diffusion of the Ti vacancy along the Σ3 (111)[1-10] symmetric tilt grain boundary in rock-salt TiN; RPBE (remark: not checked against measurements); segregation energy from the same defect in bulk TiN (negative if bound) 0.09 eV